Calculated properties

Se_P in Ti4P3 (space group I-43d, cubic) (substitution level 1/12) was studied in r2SCAN+SOC, where its substitution energy equals 0.8 eV.

W_Zr in MgSc2Zr (space group P4/mmm, tetragonal) (substitution level 1/8) was studied in r²SCAN, where its density of states within about 0.4 eV of the Fermi level equals 0.986 states/eV per atom.

Within SG4, Ca3Ir2Si4 (space group C2/m) is found to have a density of states within about 0.4 eV of the Fermi level of 0.416 states/eV per atom.

Within GGA-PBEsol, Ba2SrMg(110) surface (space group P4mm, tetragonal) (film 12.0 angstroms in thickness) is found to have a calculated band gap of 0.0 eV.

RhO2(110) surface (space group Pa-3, cubic) (film 5.1 angstroms in thickness) was studied in MACE-MPA-0 (machine-learned potential), where its surface energy equals 1.2 J/m2.

Within HSE, Ta2W(001) surface (space group I4/mmm, tetragonal) (film 14.6 angstroms in thickness) is found to have a calculated band gap of 0.0 eV.

ZrMnRh2 (space group Fm-3m, cubic) was studied in DFT-LDA, where its density of states within about 0.4 eV of the Fermi level equals 0.547 states/eV per atom, its spin polarisation near the Fermi level equals -25.71 % and its largest spin moment on one atom equals 3.763 μB.

The (110) surface of Ag3Cu (space group P4/mmm) (4.0 Å film) was studied in r²SCAN, where its surface energy equals 1.1 J/m2.

Neutral Li_i in La2NiGeO6 (space group C2/m, monoclinic) (supercell of 30 atoms) was studied in HSE (remark: not the ground state; doubtful: the moment doesn't fit the electron count, so bands are partly filled on this k-mesh), where its calculated widest gap near the Fermi level equals 3.031 eV, its calculated gap between filled and empty levels equals 0.000 eV, its net spin moment of the cell equals 5.25 μB and its largest spin moment on one atom equals 1.652 μB.

A slab cut parallel to the (001) plane of Fe2Pt (film thickness ~11 Å) was studied in HSE, where its calculated band gap equals 0.0 eV.

Within GGA-PBEsol, a (001) film of TiIn (about 10 Å thick ({10-10} on the underlying hexagonal axes)) (remark: doubtful: the cells may be in different spin or electronic states, so their differences needn't come from the stated change) is found to have a density of states within about 0.2 eV of the Fermi level of 1.498 states/eV per atom.

Within r2SCAN+rVV10, the (010) surface of ThZrTiO6 (space group Cm) (7.8 Å film) is found to have an electron affinity of 2.7 eV.

BaCdAsF(100) surface (space group P4/nmm, tetragonal) (film 8.8 angstroms in thickness) was studied in GGA-PBEsol, where its surface energy equals 0.7 J/m2.

Neutral Va_Rh (4-fold site) in ScRh6As4 (space group P-6m2, hexagonal) (supercell of 33 atoms) was studied in HISS, where its density of states within about 0.4 eV of the Fermi level equals 0.357 states/eV per atom.

Ti2VNb2Cr2 (space group C2/m) was studied in HSE, where its density of states within about 0.4 eV of the Fermi level equals 0.886 states/eV per atom and its energy of mixing from Ti3Nb2Cr2 and V3Nb2Cr2 in the C2/m structure equals 36.84 meV/atom.

Within GGA-PBEsol, neutral Va_Co in Ti3CoPd2 (space group P4/mmm, tetragonal) (24-atom cell, chemical potentials of the pure elements) is found to have a formation energy of 1.8 eV.